DFT results

Within optB88-vdW, AlFeMnB2 (space group #12) (remark: doubtful: it includes the strain energy of another functional's geometry) is found to have a mixing energy relative to Mn2AlB2 and Fe2AlB2 in the Cmmm structure of 11.55 meV atom⁻¹.